Formula & Space group & System & Theory & Remark & Result \\
\hline
gas-phase dissociative electron attachment e⁻ + ZnH(OEt) → Zn(OEt)⁻ + H & - & - & CCSD(T)//ωB97X-D3(BJ) & not checked against measurements & 0 K thermochemical limit for the reaction 1.76 eV \\
AlCl3 adsorbed on β-Si3N4(0001) bearing 6.0 Si–H bonds and 6.0 NH groups per nm² & - & molecular adsorption, coverage 0.67 nm⁻² & rev-vdW-DF2//r2SCAN+rVV10 & not checked against measurements & adsorption energy using one-half the total energy of free Al$_2$Cl$_6$ as the zero -0.83 eV \\
CH$_3$CH on Ni-terminated δ-Ni$_2$Si(100), axes b < a < c & - & - & RPBE//rev-vdW-DF2 & the same calculation in rev-vdW-DF2 missed its lab check & E$_f$ (vs. CH$_4$(g), H$_2$(g)) 2.23 eV \\
HfSiO4 & I41/amd & Y on Hf's site, in its lowest form at each charge & DD-r2SCAN & not checked against measurements & lowest principal value of the elastic dipole tensor for q = -1, E$_F$ = E$_{VBM}$ (positive = expansive) 13.8 eV; elastic dipole P$_{mid}$ (intermediate eigenvalue, positive for outward expansion of the crystal), charge -1, E$_F$ = VBM 13.8 eV; highest principal component of the elastic dipole tensor, P$_{max}$ (charge state -1, Fermi level at the valence band maximum, positive for expansion of the host) 14.4 eV \\
polar o-phase (Pca21) HfO$_2$ (001) layer between two grounded Si-terminated MoSi$_2$ (001) contacts & - & 8 cation planes thick, tetragonal MoSi2 strained to fit the film, abrupt single-domain model, polarization counted from cubic fluorite, at the interface that the polarization points toward & r2SCAN+rVV10 & not checked against measurements; the film reconstructed here & interfacial Hf–Mo contact density (Hf in the film, Mo in the electrode) 5.7 per nm²; closest Hf(film)···Mo(electrode) contact 3.44 Å; mean separation of film Hf and electrode Mo atoms in contact across the interface 3.70 Å \\
gaseous MoCpMe(CO) & - & name: carbonyl(cyclopentadienyl)(methyl)molybdenum & ωB97M-V without VV10//ωB97X-D3(BJ) & not checked against measurements; a ground state's spin is unsure & static electronic polarizability (α$_{xx}$ + α$_{yy}$ + α$_{zz}$)/3 18.4 Å^3 \\
wet chemical oxidation of the Ge-Si bond in SiGe (cluster model Ge(SiH$_3$)$_3$-SiH$_3$) by HO$_2$⁻ in water & - & 3 further explicit waters, etchant at 1 mol/L, multistep oxidation & LC-ωPBE-D3(BJ)/SMD//B3LYP-D4 & this method missed its lab check & ΔG(separated reactants → reactant complex) at 25 °C 26.9 kJ mol⁻¹; Gibbs free energy change from the isolated reactants to the first intermediate, in which the bond remains intact, at 25 °C 23.7 kJ mol⁻¹; ΔG of IM2 relative to isolated reactants at 25 °C (bond broken, vacated site empty) 24.0 kJ mol⁻¹; Gibbs energy of the third transition state relative to the separated reactants (Ge-O forms and O-O breaks, 25 °C) 69.1 kJ/mol; ΔG$_{PC}$ relative to isolated reactants (T = 25 °C) -390.3 kJ mol⁻¹ \\
reaction Mo((CH3)3CN)2* → Mo((CH3)3CN)* + (CH3)3CN* on Si-terminated Mo3Si(110) & - & - & r2SCAN+rVV10//rev-vdW-DF2 & the same calculation in rev-vdW-DF2 missed its lab check & activation energy from the adsorbed reactant 1.25 eV \\